r2SCAN gives wurtzite zinc(II) selenide (space group P6_3mc) a lattice thermal conductivity in its best direction at 300 K by the Boltzmann equation in r2SCAN of 17.57 W/(m K).